First-principles data

[HISS] Al4PtIr3 (110) surface in P4/mmm, No. 123, film 10.3 angstroms in thickness (remark: doubtful: it includes the strain energy of another functional's geometry): surface energy γ = 2.44 J/m²
[DFT-PBEsol] Cd2MgSTe2 (11-20) surface in P3m1, No. 156, film 4.4 angstroms in thickness: surface energy γ = 0.25 J/m²
[r2SCAN+SOC] ZrLaTe3 (100) surface in C2/m, No. 12, film 12.6 angstroms in thickness (remark: doubtful: it includes the strain energy of another functional's geometry): surface energy γ = 0.30 J/m²
[PET-OMat-S (machine-learned potential)] Ni13V2 (100) surface in P-1, No. 2, film 8.5 angstroms in thickness: surface energy γ = 2.49 J/m²
[DFT-r2SCAN] GdSi (010) surface in Pnma, No. 62, film 5.8 angstroms in thickness: surface energy γ = 1.17 J/m²
[DFT-r2SCAN] CuNiPd (110) surface in I4mm, No. 107, film 7.5 angstroms in thickness: surface energy γ = 1.80 J/m²
[DFT-r2SCAN] Cu2O3 (110) surface in Fdd2, No. 43, film 3.7 angstroms in thickness: surface energy γ = 1.71 J/m²
[mBEEF] W3V (110) surface in Fm-3m, No. 225, film 4.4 angstroms in thickness (remark: doubtful: it includes the strain energy of another functional's geometry): surface energy γ = 3.29 J/m²
[r2SCAN+rVV10] Ta5W2 in R-3m, (0001) surface, 13.0 Å film: surface energy γ = 3.77 J/m²
[r2SCAN+D3(BJ)] SrO2 in Cmcm, (100) surface, 12.9 Å film: surface energy γ = 0.54 J/m²
[DFT-r2SCAN] orthorhombic SnSrO3 (001) surface in Pnma, No. 62, film 8.6 angstroms in thickness: surface energy γ = 1.41 J/m²
[DFT-r2SCAN] V2Au in C2/m, (001) surface, 11.8 Å film: surface energy γ = 1.68 J/m²
[r2SCAN+D3(BJ)] Cu2GeS2Se (010) surface in Imm2, No. 44, film 11.2 angstroms in thickness (remark: doubtful: it includes the strain energy of another functional's geometry): surface energy γ = 0.59 J/m²
[DFT-HSE06] In3NiMg3Ge2 (10-10) surface in P-62m, No. 189, film 6.3 angstroms in thickness (remark: doubtful: it includes the strain energy of another functional's geometry): surface energy γ = 0.71 J/m²
[DFT (LDA)] ZnCdMg2Se4 (010) surface in Cm, No. 8, film 4.2 angstroms in thickness (remark: doubtful: it includes the strain energy of another functional's geometry): surface energy γ = 0.47 J/m²
[DFT-r2SCAN] Au3GeSb (010) surface in P-1, No. 2, film 12.4 angstroms in thickness (remark: doubtful): surface energy γ = 0.39 J/m²